Simulation summary

According to PBEsol ΔSCF on r²SCAN+rVV10 geometries, a surface Rh atom (bonded to 9 Rh, and to 2 C of the adsorbate; 0.1 Å above the adsorbate-free surface's top heavy atom) beside intact adsorbed C2H2 on bare Rh(111) (coverage 1.01 per nm²) has a Rh 3d5/2 binding energy (referenced to the Fermi level, calibrated to one measured line) of 307.17 eV and a ΔE_B(Rh 3d5/2) relative to the substrate line of -0.05 eV.